First-principles data

Formula & System & Method & Remark & Gibbs free energy of the reactant complex relative to the separated reactants at 25 °C [kJ/mol] & Free energy of the first TS referenced to the isolated reactants, 2 H transferred, T = 25 °C [kJ/mol] & Gibbs energy change on forming the intermediate (bond not yet broken) from the isolated reactants at 25 °C [kJ/mol] & Gibbs energy of the second transition state relative to the separated reactants (Si-F forms and Si-C breaks, 25 °C) [kJ/mol] & G_rel of the product complex (25 °C, reference: infinitely separated reactants) [kJ/mol] \\
\hline
aqueous cleavage of the Si-C bond of SiH-CH2 at a corner of the cage Si4(CH2)6, whose other corners bear H (a cluster model of SiC) by HF & 3 additional explicit water molecules, 1 M etchant, direct pathway without adduct formation & PBE0-D3(BJ)/SMD//B3LYP-D4 & this method missed its lab check & 25.2 & 176.9 & 176.6 & 194.1 & -54.7 \\